Computed values

- Al(CH3)Cp adsorbed on Al/Co-terminated CoAl(110): rev-vdW-DF2 closest Al(ads)–Co(surf) contact 2.45 angstrom, shortest Al_ads–Al_surf distance 2.55 angstrom, closest C(ads)–Co(surf) contact 2.07 angstrom, closest C(ads)–Al(surf) contact 2.24 angstrom, d_max(Al-C) within the adsorbate 2.22 angstrom, longest carbon-carbon bond length in the adsorbate 1.52 angstrom